Computed values

[HSE] wurtzite ZnO (P63mc), Ag on Zn's site next to Mg on Zn's site, charge 0, spin 1/2, about C1 symmetry, nucleus: O with 3 Zn at 1.94 to 1.99 Å and 1 Ag at 2.08 Å, 2.08 Å from the atom with the most spin: principal component of A(¹⁷O) with the smallest absolute value = 2.27 MHz, principal component of A(¹⁷O) with the second-largest magnitude = 2.42 MHz, largest-magnitude principal value of the ¹⁷O hyperfine tensor = -79.6 MHz, core-polarization contribution to the ¹⁷O isotropic hyperfine coupling constant = 23.3 MHz
[HSE] monoclinic zirconia, Ir substitutional on Zr, charge +3, spin 2, about C1 symmetry, nucleus: O with 1 Ir at 1.92 Å and 2 Zr at 2.15 to 2.16 Å, 1.92 Å from the atom with the most spin: principal component of A(¹⁷O) with the smallest absolute value = -0.38 MHz, principal component of A(¹⁷O) with the second-largest magnitude = 3.88 MHz, largest-magnitude principal value of the ¹⁷O hyperfine tensor = -13.1 MHz, core-polarization contribution to the ¹⁷O isotropic hyperfine coupling constant = 4.69 MHz
[HSE] alpha-quartz GeO2 (P3121), N on O's site next to N on O's site, charge +1, spin 1/2, about C1 symmetry, nucleus: O with 2 Ge at 1.73 to 1.75 Å, 2.72 Å from the atom with the most spin: principal component of A(¹⁷O) with the smallest absolute value = -17.8 MHz, principal component of A(¹⁷O) with the second-largest magnitude = -18.1 MHz, largest-magnitude principal value of the ¹⁷O hyperfine tensor = -23.9 MHz, core-polarization contribution to the ¹⁷O isotropic hyperfine coupling constant = 0.93 MHz
[HSE] rock-salt magnesium oxide, vanadium substitutional on Mg, charge +1, spin 1, about D4h symmetry, nucleus: O with 1 V at 2.08 Å and 5 Mg at 2.11 to 2.14 Å, 2.08 Å from the atom with the most spin, mean of 2 alike: principal component of A(¹⁷O) with the smallest absolute value = -0.80 MHz, principal component of A(¹⁷O) with the second-largest magnitude = -0.80 MHz, largest-magnitude principal value of the ¹⁷O hyperfine tensor = 4.36 MHz, core-polarization contribution to the ¹⁷O isotropic hyperfine coupling constant = 1.49 MHz